First-principles data

compound & symmetry & method & result \\
\hline
PdPt3B2 & Pm & DFT-r2SCAN & elastic constant C$_{46}$ 1.1 GPa \\
SrNi$_{6}$As$_{2}$ & P4/mmm, No. 123 & DFT-r2SCAN & G 25.8 GPa; elastic modulus 70.6 GPa; negative ratio of transverse to axial strain 0.37; density 7.28 g/cm3; bulk modulus under hydrostatic loading 90.9 GPa; universal anisotropy 18 \\